DFT results

Formula & Symmetry & Case & Theory & Remark & Result \\
\hline
Pt/a-ZrO$_2$/Pt metal–insulator–metal (MIM) stack with (111) electrode faces & - & interface (2) & LAK & one small model of the interface; run without spin; the same calculation in HSE06 failed its lab check & electron barrier height Φ$_B$,n at the electrode/oxide interface 2.59 eV \\
a-InGaZnO$_4$ at a low density of 5.53 g/cm³ & - & Zn atom (bonded to 5 O; 3.97 Å from the defect) at interstitial H (charge -1; as a hydroxyl; nearest metals Ga at 2.3 Å, Ga at 2.4 Å, Ga at 3.0 Å, Ga at 3.0 Å and Ga at 3.1 Å) & HSE06 on r²SCAN geometries & such values missed their lab check; a learned potential made the glass; metals trap two of the electrons, and in HSE06 such forms are almost never as stable as charge +1; includes a lasting rearrangement of the glass; the sign means little, as η is near 1 & ⁶⁷Zn NQCC (C_Q) 11.5 MHz \\
4H-SiC & - & defect pair of an oxygen-for-carbon substitution and an oxygen-for-carbon substitution (OC–OC), 4H polytype, charge +2, on the C site with 4 Si at 1.88 to 1.90 Å, atom: Si with 1 O at 1.80 Å, 2 C at 1.86 Å and 1 Si at 2.37 Å, 1.8 Å from the defect & DFT (r2SCAN) & - & ground-state Bader charge of Si 2.02 e; Bader charge difference Δq of Si (defective minus pristine crystal) -0.72 e \\
missing O atom with N added, near the boundary of amorphous HfO$_2$ on amorphous InGa$_3$Zn$_2$O$_8$ & - & z = 2.5 Å into amorphous InGa$_3$Zn$_2$O$_8$, with z = 0 at interface 1 & DFT (r2SCAN) & one site in one model; the glass itself may hold the carrier; includes a wider rearrangement of the stack; the same calculation in HSE06 missed its lab check & E(+1/0) − E$_V$, with E$_V$ of amorphous InGa$_3$Zn$_2$O$_8$ 1.21 eV; E(0/-1) − E$_V$, with E$_V$ of amorphous InGa$_3$Zn$_2$O$_8$ 1.55 eV \\
thermal ALD of Ru on Ru(0001) from Ru(CH2CHCHCH2)(PhEt), then CH3CH(CH3)OH & - & doses: 10 Pa for 2 s then 100 Pa for 10 s, with 5 s purges, PhEt: ethylbenzene & a mean-field microkinetic model on rev-vdW-DF2 (worse than guessing on published processes) & this model missed its lab check; the precursor already loosens a ligand as it lands; the model has no sink for the precursor's carbon, so any that stays limits growth; no growth of Ru, with solid C favoured; that may be false, as this functional puts deposition too far uphill & net per-cycle Ru growth at 100 °C 0.00 atoms/nm²; net per-cycle Ru growth at 200 °C 0.00 atoms/nm²; net per-cycle Ru growth at 400 °C 0.00 atoms/nm² \\
Sb substituting for one Ir atom at a depth of 4.4 Å in Ir(111) & - & - & BEEF-vdW on rescaled rev-vdW-DF2 geometries & the same calculation in rev-vdW-DF2 missed its lab check on pure metals & ΔE$_{sub}$ (Sb from SbH$_3$(g) − 3/2 H$_2$(g), Ir to Ir(s)) -0.16 eV \\
hydroxylated m-ZrO$_2$($\bar{1}$11), bridging OH coverage 4.5 nm⁻² & - & tetrakis(dimethylamido)hafnium adsorbed on a full inhibitor layer of acetic acid (bound by AcOH + OH* → C2H3O2* + H2O; 4.5 per nm²), less one molecule per cell,, 1.33 nm² of surface per supercell & HSE06-D3(BJ)//r²SCAN+rVV10 & not checked against measurements & E$_{ads}$ of the molecule (negative = bound) -1.08 eV \\
In dangling bond (backed by two As and one O) with added OH near the interface of HfO2 on In-terminated InAs(001) & - & depth 0.2 Å in InAs from interface 1, upper cation-terminated InAs(001)/HfO$_2$ interface & hybrid DFT (HSE06) & one site in one model; the passivant also bonds to other atoms & net spin magnetic moment in charge state 0 0.00 Bohr magnetons \\
α-quartz SiO$_2$ & P3$_2$21 & copper interstitial migration, path: the lowest for long-range travel along one line, charge +1 & DFT (PBEsol) & not checked against measurements & E$_{mig}$ 0.07 eV; activation volume for migration (positive when the barrier increases with pressure) 0.9 Å3; strain derivative of the migration barrier for biaxial strain in the (001) plane (tensile positive) -4 meV/%; minimum strain derivative of the migration barrier over orientations, uniaxial stress along [100] (tensile strain positive) -17 meV/%; (∂E$_m$/∂ε)_max over orientations, uniaxial stress along [100], tension positive 6 meV/% \\
gaseous MoMe2 & - & name: dimethylmolybdenum & PBE0-D3(BJ)//ωB97X-D3(BJ) & not checked against measurements & VIE 7.49 eV; first adiabatic ionization energy 7.40 eV; electron affinity (vertical) 0.26 eV \\
gaseous triphenylbismuth (BiPh3) & - & C atom (bonded to H and 2 C; the 3rd highest in binding energy of 3 such; one of 6 alike), isolated molecule & RPBE ΔSCF on r²SCAN+rVV10 geometries & its lab check passed, but lacked some of these elements & C 1s core ionization energy (vacuum-level reference, calibrated using one measured peak) 289.59 eV; XPS chemical shift of C 1s vs. C bonded to 4 H in CH$_4$(g) -1.25 eV \\
oxidation by aqueous H$_2$O$_2$ of the Si–H bond in SiGe modeled as a Si(GeH$_3$)(OH)$_2$–H cluster & - & 3 extra explicit H2O, [etchant] = 1 M, multistep oxidation pathway & PBE0-D3(BJ)/SMD//B3LYP-D4 & this method missed its lab check & overall free-energy barrier ΔG‡ (25 °C, largest climb from the reactants or any earlier minimum) 101.4 kJ mol⁻¹; log10 of the per-bond transition state theory rate in s⁻¹ at 25 °C in 1 M etchant -5.0 \\